Calculated properties

Crystal	Space group	System	expt.	Method	Remark	Result
Ga6AlAsSb6	Imm2	Sn substituting for Sb (site 3 of 3), 1 in 12	-	r2SCAN	-	unit-cell parameter a 4.282 Å; b lattice parameter 30.12 Å; cell length c 6.065 Å; average bond length at the dopant site (4 nearest neighbors) 2.619 Å; ΔV/V (per-atom volumes) 0.020 %
Mg3Zn5S5Te3	P3m1	neutral Zn vacancy (site 3 of 5), 48-atom cell, from the pure elements	-	r2SCAN	-	formation enthalpy 3.88 eV
Cu2I3	Cc, #9	-	-	GFN1-xTB (tight binding)	-	electronic density of states near the Fermi level (within about 0.4 eV) 1.701 states/eV per atom
zinc metasilicate	R3m, #160	-	ZnSiO3 (clinopyroxene P21/c): bulk modulus 68 GPa (high-pressure phase)	vdW-DF2	-	K0 168 GPa
Ba6PdRh	C2/m, #12	-	-	r2SCAN+SOC	-	electronic density of states near the Fermi level (within about 0.4 eV) 0.741 states/eV per atom
B2OsPu	Pnma, #62	point defect W_Pu, 1 in every 8 substituted	-	PET-OMat-S (machine-learned potential)	-	energy of substitution 2.00 eV
AuO2Y	R-3m, #166	-	-	HSE06	-	theoretical band gap Eg 3.62 eV
(101)-oriented N2TeU2 surface	I4/mmm, #139	t_film = 3.7 Å	-	HSE06	doubtful	E_vac − E_CBM 1.78 eV
Rb2NaRhBr6	P-3m1	-	-	r2SCAN	-	unit-cell parameter a 7.427 Å; cell length c 6.971 Å
FePdPt3	P-1	-	-	PET-OMat-S (machine-learned potential)	-	K0 160 GPa
MgYCu	Pbcm	-	-	PBEsol	-	electronic density of states near the Fermi level (within about 0.4 eV) 0.707 states/eV per atom
(11-20)-oriented GaN2PZr4 surface	P-6m2, #187	t_film = 8.3 Å	-	PBEsol	-	electron work function 3.18 eV